[DD-r2SCAN + one-dimensional multiphonon theory with HSE06 coupling] 4H-carborundum [P6_3mc], carbon self-interstitial neighboring scandium substituting for silicon, Si_k site, net magnetic moment 0 μB when the charge is +3 and 1 μB when it is +2 (remark: the same atoms are lower as another defect; one charge is never the lowest (negative U); an unsure charge correction; the repulsion is overstated; such values missed their lab check badly, and real capture can be far faster): direct multiphonon capture cross-section at 300 K (hole capture at charge +2) = 1.7e-20 cm²
[RPBE//rev-vdW-DF2] adsorbed SiH2Cl on tetragonal MoSi2(112) (Si termination, 6.5 Br/nm² preadsorbed), slab cell with a surface area of 1.24 nm² (remark: the same calculation in rev-vdW-DF2 missed its lab check on clean surfaces; the surface itself rearranges; the layer rearranges into a higher form than its reference, and a lower one may exist; the layer has a lower arrangement that the search missed): formation energy (against SiH4(g), HCl(g) and H2(g)) = 0.40 eV
[harmonic transition-state theory on rev-vdW-DF2] the reaction Al(CH3CH(CH2)CH3)(iPr-amd)* → Al(iPr-amd)* + CH3CH(CH2)CH3* on Al-terminated NiAl(100), iPr-amd: N,N'-diisopropylacetamidinate (remark: this method missed its lab check on barriers): log10 of the forward rate constant in s⁻¹ (200 °C) = -1.7, log10 of the forward rate constant in s⁻¹ (300 °C) = 0.9, log10 of the forward rate constant in s⁻¹ (400 °C) = 2.7, log10 of the backward rate constant in s⁻¹ (300 °C, per site at unit coverages) = -0.9
[r2SCAN] magnesium monoxide [Fm-3m], gallium substituting for magnesium neighboring gallium substituting for magnesium, charge 0, atom: Ga with 6 O at 2.00 to 2.09 Å, part of the defect: Bader charge of Ga (ground state) = 1.90 e
[HISS] wurtzite GaN [P63mc], vacancy of Ga next to interstitial F, net spin 1 μB at charge +1 and 2 μB at charge 0 (remark: the spin is unsure; may be a broken-symmetry spin state; the same atoms are lower as another defect; this method missed its lab check): transition level above valence band (+1/0) = 1.59 eV, transition level below conduction band (+1/0) = 2.47 eV
[r2SCAN with half a core hole] amorphous InGaZnO4 of low density (5.53 g/cm³), O atom (neighbours Ga at 1.81 Å (which has 4 O), Ga at 1.83 Å (4 O), In at 2.18 Å (6 O)), defect-free, quenched sample 5, 1 eV broadening, energy scale calibrated to ZnO's measured peak (remark: not checked against measurements; a learned potential made the glass): peak cross-section of the O K-edge absorption (1st of 3 peaks) = 0.75 Mb, peak cross-section of the O K-edge absorption (2nd of 3 peaks) = 1.16 Mb, peak cross-section of the O K-edge absorption (3rd of 3 peaks) = 0.45 Mb
[HSE06] ordered In0.25Al0.75As [P-43m], germanium substituting for indium, ordered phase of the alloy (remark: not converged with the cell's size; a lower state may be missing; a charge may not be stable; this method missed its lab check on levels): emission width at 300 K (hole capture at charge 0) = 0.24 eV
[PBE0-D3(BJ) on r2SCAN+rVV10 geometries] amorphous Zr2Al2O7, one Kr atom, at one cell's bottleneck, centred 0.98 Å from the nearest atom of the undisturbed glass, closest contact Kr to O 2.47 Å (remark: not checked against measurements; a learned potential made the glass; bonds of the glass change; what the saddle joins is unconfirmed; the barrier is only a lower bound for its path; a lower path may be missing): barrier to permeation (highest point of the easiest path through the glass, relative to the free gas) = 5.94 eV, barrier to diffusion (highest point of the easiest path through the glass, relative to the lowest site) = 4.09 eV
[PBEsol (partly with r2SCAN force constants) + T-matrix and Boltzmann transport] zinc-blende ZnTe, gallium substituting for zinc, defect charge +1, carrier-phonon scattering not included (remark: the same calculation in r2SCAN missed its lab check on dopants that give free carriers; the defect's scattering is probably a little low): threshold defect concentration (lowering the lattice thermal conductivity at 300 K by 10%) = 2.1e+20 cm⁻³
[harmonic transition-state theory on rev-vdW-DF2] the reaction Ru(cymene)(tmm)* → Ru(cyclo[C(C(CH3)2)CHCHC(CH3)CHCH])(tmm)* + H* on Ru(0001) precovered with 7.5 NH per nm², 1.59 nm² cell, cymene: p-cymene, tmm: trimethylenemethane (remark: this method missed its lab check on clean surfaces' barriers; the layer has a lower arrangement that the search missed; any barrier to entering the layer is left out; may be too fast, as any rise to the separated fragments isn't counted): log10 of the reaction probability per collision from the gas (300 °C, if the layer doesn't block it) = -5.4
[ωB97M-V//r2SCAN+rVV10] ZnF2 (110) surface, reaction Zn(CF3COO)* + F* → Zn vacancy + ZnF(CF3COO)(g) at a top Zn atom (originally bonded to 5 F), 1.65 nm² slab cell (remark: not checked against measurements): desorption energy of the etch product = 4.38 eV
[r2SCAN] non-crystalline In-Zn oxide of metal composition In:Zn = 1:3, O atom (bonded to 2 In and 2 Zn; 2.79 Å from the defect) at interstitial H (charge -1; as a hydroxyl; nearest metals Zn at 2.4 Å, Zn at 2.7 Å, Zn at 2.7 Å, In at 2.8 Å and In at 2.9 Å) (remark: not checked against measurements; a learned potential made the glass; it may ionize in a larger cell; metals trap two of the electrons, and in HSE06 such forms are almost never as stable as charge +1; includes a lasting rearrangement of the glass; without the cell's charged background, about 0.2 eV higher per unit of positive charge; with the core hole its sign may differ): initial-state O 1s binding-energy shift (relative to its element's mean in the defect-free film) = -0.09 eV, initial-state O 1s binding-energy shift (relative to the same atom without the defect) = -0.03 eV
[LAK on r2SCAN geometries] non-crystalline In-Ga oxide of metal composition In:Ga = 1:2, In atom (bonded to 5 O; 3.80 Å from the defect) at an O vacancy (charge +2; the missing O was bonded to 2 In and 2 Ga; nearest metals Ga at 2.3 Å, In at 2.4 Å, Ga at 2.4 Å, In at 2.4 Å and Ga at 3.3 Å) (remark: such values missed their lab check, which had only other elements; a learned potential made the glass): quadrupole coupling C_Q of ¹¹⁵In = -78 MHz
[r2SCAN+rVV10] Ir(111), with a quarter layer of O in fcc hollows (2×2), Br atom (bonded to 3 Ir of the surface; Br-surface Ir 2.60 to 2.62 Å) of reacted SiBr4 (split into Br2Si (on Ir and O) and 2 × Br (on Ir)), coverage 0.98 per nm² (remark: other products may be lower): height above the adsorbate-free surface's top heavy atom = 0.8 Å
[r2SCAN on r2SCAN+rVV10 geometries] bare non-crystalline HfO2, surface Hf atom (bonded to 5 O, and to Cl of the adsorbate; 1.7 Å below the adsorbate-free surface's top heavy atom) beside reacted HCl (split into Cl (on Hf) and H (on O)), adsorbed at an areal density of 0.84/nm² (remark: one small patch, and a learned potential made the glass; other products may be lower): Bader charge of Hf (ground state) = 2.60 e, Bader charge of Hf (with the core hole, counting its charge) = 2.71 e
[PBEsol] Hf-doped rocksalt Zn0.67Mg0.33O with Hf on 4.17% of cation sites and charge-compensating cation vacancies on 4.17%, relaxed lattice parameters and positions (zero stress), one Zn28Mg16Hf2O48 SQS, no configurational averaging (remark: not checked against measurements): lattice constant a = 4.265 Å